Computed values

Crystal & Symmetry & Method & Atomic volume [A^3/atom] \\
\hline
TaCo2B2 & I4/mmm & SevenNet-l3i5 (machine-learned potential) & 10 \\